At the rev-vdW-DF2 level, an ordered monolayer of the phosphonic acid C11H26NO3P (R-PO(OH)2 → RPO3H* + ½ H2, R = 11-aminoundecyl) on bare Cu(111) (3.64 molecules per nm², 1 per cell) (remark: this kind of calculation missed its lab check; such changes were mostly too negative) shows a ΔWF upon coating of -1.92 eV.

According to r2SCAN+rVV10 on rev-vdW-DF2 geometries, an ordered monolayer of the thiol C4H10S (R-SH → RS* + H*, R = butyl, H* on a surface anion) on unmodified HfO₂(1̄11) in the monoclinic phase (grafting density 4.58 molecules/nm², 2 per simulation cell) (remark: this kind of calculation missed its lab check; such changes were mostly too negative; protons moved, so the layer isn't quite the equation's product) has a coating-induced vacuum level shift without band bending of -0.71 eV.

According to rev-vdW-DF2, an ordered monolayer of the alkene C20H40 (Si-H* + R-CH=CH2 → Si-CH2CH2R*, R = octadecyl) on H-terminated Si(111) (one H per surface Si atom) (grafting density 3.13 molecules/nm², 2 per simulation cell) (remark: this kind of calculation missed its lab check; such changes were mostly too negative) has a coating-induced vacuum level shift without band bending of -0.68 eV.

According to rev-vdW-DF2, an ordered monolayer of the carboxylic acid C13H10O2 (R-COOH → RCOO* + H*, R = biphenyl-4-yl, H* on a surface anion) on clean (0001) facet of α-phase Al₂O₃ (grafting density 2.56 molecules/nm², 1 per simulation cell) (remark: this kind of calculation missed its lab check; such changes were mostly too negative) has a coating-induced vacuum level shift without band bending of -1.43 eV.